First-principles data

| compound | case | functional | shortest nonbonded distance from H of the adsorbed species to Cl of the substrate surface [Å] | largest change in oxygen-hydrogen bond length on adsorption [Å] |
|---|---|---|---|---|
| H2O adsorbed on Cl-terminated Si(111), with one Cl on each top Si atom | coverage 0.87 per nm², intact | r²SCAN+rVV10 | 2.71 | 0.002 |